DFT results

MgCoPb (P4/nmm) by r²SCAN -> K$_{0}$ 72 GPa
Mg$_{2}$Hg$_{2}$ZnSe$_{5}$ (R3m, rhombohedral) by PET-OMat-S (machine-learned potential) -> K$_{0}$ 45 GPa
Sr$_{2}$MgAl$_{3}$ (Cm, monoclinic) by r²SCAN -> K$_{0}$ 40 GPa
AgCuAlInTe$_{4}$ (I-4, tetragonal) by r²SCAN -> K$_{0}$ 49 GPa